* cubic NiAl (nickel monoaluminide) (No. 221), N-O pair (both atoms off-center substitutionals on Ni sites), CsCl prototype, 108-site cell, d(N–O) = 2.43 Å, d(site–site) = 2.86 Å, 2 host neighbors in common, N coordination 1 Ni + 4 Al, O coordination 4 Al: PBEsol on rescaled r2SCAN geometries (remark: not checked against measurements; may include binding to the vacancies beside the guests; the interaction reaches far, so further shells and periodic images may matter) pair binding energy (positive when binding is favorable) 0.553 eV
* Ru (P63/mmc), F migration by the interstitial mechanism, in the slowest direction, within the (001) plane: PBEsol + harmonic transition-state theory on rescaled r2SCAN geometries and vibrations (remark: not checked against measurements; most of the impurity would be trapped at vacancies, so a measured diffusivity would be lower; reaching this path from the most stable site may cost more) log₁₀ D (D in m²/s) at 100 °C -18.4, log₁₀ D (D in m²/s) at 400 °C -13.0, log₁₀ D (D in m²/s) at 800 °C -10.5, activation energy for diffusion from the Arrhenius slope at 400 °C 0.89 eV, log10 of the diffusion pre-exponential factor D$_{0}$ (m²/s) at 400 °C -6.4
* reduced-density amorphous InGaZnO$_{4}$ (ρ = 5.24 g cm⁻³), O atom (bonded to 3 In and 1 Ga; 2.86 Å from the defect) at an O vacancy holding two H (charge 0; as two H on metals; the missing O was bonded to 2 Ga and 1 Zn; nearest metals Ga at 1.9 Å, Zn at 2.1 Å, Ga at 2.2 Å, In at 3.4 Å and Ga at 3.7 Å): r²SCAN (remark: such values missed their lab check; a learned potential made the glass) ¹⁷O quadrupolar coupling constant C_Q 2.51 MHz, quadrupolar asymmetry 0.27
* gas-phase cleavage of WOF$_{4}$(AsH$_{3}$)⁺ into WOF$_{4}$ and AsH$_{3}$ with charge retention on AsH$_{3}$: ωB97M-V//ωB97X-D3(BJ) (remark: not checked against measurements) ΔE$_{diss}$(0 K) 0.37 eV
* gas-phase oxidative addition Ru(chd)(CO)2 + SiH2Cl2 → RuH(SiHCl2)(chd)(CO)2, chd: 1,3-cyclohexadiene: ωB97X-D3(BJ) (remark: a species has a lower, rearranged form; the bond is only partly broken in the product) ΔS of reaction at 1 bar and 298 K -187.2 J/(mol K), ZPE correction to ΔH$_{rxn}$ 5.4 kJ mol⁻¹
* beta-Si3N4 (P63/m), Mg on Si's site next to interstitial H, charge 0, spin 1/2, about Cs symmetry, nucleus: Si with 4 N at 1.71 to 1.73 Å, 1.73 Å from the atom with the most spin: PBEsol on HSE06 geometries (remark: the isotropic part lacks core polarization) Fermi-contact hyperfine coupling a for silicon-29 17.2 MHz, anisotropic HF interaction constant b for ²⁹Si (defined by A∥ = a + 2b) 0.45 MHz
* MnP-type nickel monosilicide, magnesium atom occupying a nickel lattice site: RPBE (remark: not checked against measurements) lowest principal value of the force dipole tensor (positive when it dilates the crystal) 9.3 eV, median of the three elastic dipole tensor eigenvalues (positive when the crystal tends to expand) 11.1 eV, largest principal value of the elastic dipole tensor (positive for lattice expansion) 11.3 eV
* first intermediate in the aqueous cleavage of the Si-O bond of SiF3-OSi(OH)3 (a cluster model of SiO2) by water (helped by H3PO4), 3 further explicit waters, etchant at 1 mol/L, associative path; at this point: adduct: ωB97M-V/SMD//B3LYP-D4 Wiberg bond order (WBO) of the silicon–oxygen bond to the leaving group 0.71, IAO charge on the central Si atom 2.05 e, IAO charge q(O) of the leaving atom -1.02 e
* elementary step SiF$_{3}$* + * → SiF$_{2}$* + F* on Rh(111): rev-vdW-DF2 (remark: not checked against measurements) reaction energy with each species adsorbed separately 1.01 eV
* cleavage of hydrogen from surface-bound CHCHCHCHCH, with CHCHCHCCH and H both staying adsorbed, on NbSi$_{2}$(10$\bar{1}$2) terminated by silicon: r2SCAN+rVV10//rev-vdW-DF2 (remark: the same calculation in rev-vdW-DF2 missed its lab check) reaction barrier measured from the adsorbed reactant 0.74 eV
* step Si$_{2}$H$_{6}$* + I* → SiH$_{3}$SiH$_{2}$* + HI* on the Si-terminated (112) facet of the tetragonal phase of MoSi$_{2}$: rev-vdW-DF2 (remark: not checked against measurements) reaction energy with each species adsorbed separately 0.63 eV
* dissociative attachment of a free electron to InHFCl (gas phase, products InHCl⁻ and F): PBE0-D3(BJ)//ωB97X-D3(BJ) (remark: not checked against measurements) reaction threshold energy from thermochemistry at 0 K 2.51 eV
* Al(acac) adsorbed on Mo(321), acac: acetylacetonate: RPBE//rev-vdW-DF2 (remark: the same calculation in rev-vdW-DF2 missed its lab check) energy of formation from Al(s), CH$_{4}$(g), H$_{2}$O(g) and H$_{2}$(g) 3.14 eV
* beta-gallium sesquioxide (No. 12), nitrogen at an interstitial site, total magnetic moment 2 μB for q = +1 and 1 μB for q = 0, metastable configuration at q = +1: r²SCAN (remark: such values missed their lab check) lattice relaxation energy in charge state +1, starting from the relaxed structure of charge state 0 1.12 eV, Huang–Rhys factor on the q = +1 potential energy surface, starting from the q = 0 structure 28, effective vibrational energy ħΩ of the charge +1 state along the +1/0 configuration coordinate 34 meV, lattice relaxation energy in charge state 0, starting from the relaxed structure of charge state +1 1.35 eV, Huang–Rhys factor on the q = 0 potential energy surface, starting from the q = +1 structure 29, effective vibrational energy ħΩ of the charge 0 state along the +1/0 configuration coordinate 42 meV
* gas-phase dissociative ionization e⁻ + V(O)Me3 → V(O)Me2 + CH3⁺ + 2 e⁻: CCSD(T)//ωB97X-D3(BJ) (remark: not checked against measurements; some of this molecule's thresholds have a large triples correction) reaction threshold energy from thermochemistry at 0 K 12.43 eV
* organosilicate glass (SiCOH) with CH3/Si = 1 (Si$_{22}$C$_{22}$O$_{33}$H$_{66}$ model), reaction Si-O + HCl → Si-Cl + H-O of one molecule with one Si-O bond, single site chosen for low product energy, bond length: 1.65 Å, attacked Si coordination: 3 O + 1 C, leaving O coordination: 2 Si, bond angle at that O: 128°: r2SCAN on r2SCAN+rVV10 geometries (remark: barely checked against measurements; the glass is a bond-switching model; probably about 0.2 eV too low, to judge by coupled cluster on molecules) E(TS) − E(free molecule) − E(empty glass) 1.28 eV, activation barrier ΔE‡ referenced to the molecule's most stable precursor state at the bond 1.27 eV
* isolated MgO(110) slab of 10 cation planes built from the B1 (Fm-3m) phase, biaxially strained by -2%, no adsorbates: r2SCAN+rVV10 (remark: not checked against measurements) surface energy γ (mean of both faces, relative to the equally strained crystal) 2.76 J/m2, energy relative to the bulk rock salt (Fm-3m) phase without strain 430 meV per cation, energy of the equally strained crystal that it was cut from relative to the bulk rock salt (Fm-3m) phase without strain 19.9 meV per cation, magnitude of the vacuum-level offset between the two faces 0.00 eV
* gaseous [SnCl4]2: PBE0-D3(BJ) dipole moment 0.01 D, E$_{HOMO}$ -9.70 eV, theoretical HOMO-LUMO separation 6.43 eV, ZPE correction to the electronic energy 26.8 kJ mol⁻¹, standard molar entropy at 298 K 593 J/(mol K), harmonic vibrational frequency of the most intense IR band 401 1/cm
* single Pb atom on free-standing graphene with a six-atom vacancy (one ring removed) whose 6 edge atoms are each terminated by one H: rev-vdW-DF2 on r2SCAN+rVV10 geometries (remark: not checked against measurements) barrier to cross the sheet from its landing position 1.88 eV
* scandium-doped HfO$_{2}$ in the polar Pca2_1 phase, Sc on 6.25% of cation sites with compensating V_O on 1.56% of O sites, (111) thin film under +2% biaxial strain, one quasirandom Hf$_{30}$Sc$_{2}$O$_{63}$ supercell: r2SCAN+rVV10 density 9.879 g/cm3, ω$_{eff}$ of the polar phonons 284 1/cm
* the reaction Mo((CH3)3CNH)((CH3)3CN)(NH2)* → Mo((CH3)3CN)2(NH2)* + H* on Mo/N-terminated β-Mo2N(001): harmonic transition-state theory on optB88-vdW//rev-vdW-DF2 (remark: the same calculation in rev-vdW-DF2 missed its lab check on barriers; the program warned about an electronic state; the barrier may be too low, as DFT didn't follow the whole path) log10 of the forward rate constant in s⁻¹ at 200 °C 7.2, log10 of the forward rate constant in s⁻¹ at 300 °C 8.4, log10 of the forward rate constant in s⁻¹ at 400 °C 9.2, base-10 logarithm of the per-site reverse rate constant in s⁻¹ at 300 °C and unit coverages 3.8
* wurtzite GaN (P63mc), interstitial Ni, charge +2, spin 1, about C3v symmetry, nucleus: N with 4 Ga at 2.01 to 2.06 Å and 1 Ni at 2.08 Å, 2.08 Å from the atom with the most spin, mean of 3 alike: HSE isotropic part of the nitrogen-14 hyperfine tensor 8.98 MHz, ¹⁴N anisotropic hyperfine constant b (A∥ = a + 2b) 1.93 MHz, ¹⁴N quadrupole coupling constant e²qQ/h 0.78 MHz, η$_{EFG}$ 0.46, Voronoi spin population of the atom 0.056 electrons, s contribution to the site's PAW-sphere spin magnetisation 0.006 electrons
* InGaZnO4 (R3m) with Zr on 25% of the Zn sites (3.1×10²¹ cm⁻³), crystal with Ga and Zn in separate layers, periodic array of neutral dopants, at the undoped r2SCAN lattice, no spin-orbit coupling: TASK on r2SCAN geometries (remark: not checked against measurements; the valence band edge is ill-defined) shift on doping of the fourth-lowest level into which the valence band edge splits -0.592 eV, spectral weight of the fourth-lowest level into which the valence band edge splits 32 %, shift on doping of the fifth-lowest level into which the valence band edge splits 6.221 eV, spectral weight of the fifth-lowest level into which the valence band edge splits 9.0 %
* oxygen vacancy near the a-SiO$_{2}$/a-InGaZnO$_{4}$ interface (model 2), 6.4 Å into the amorphous InGaZnO4 from interface 2, total charge +1, reaction: H in the O vacancy → the vacancy + H on a nearby anion: HSE (remark: one path at one site in one model; not checked against measurements) E$_{TS}$ − E$_{IS}$ 1.89 eV, reverse activation energy 1.48 eV, total-energy change from initial to final state 0.42 eV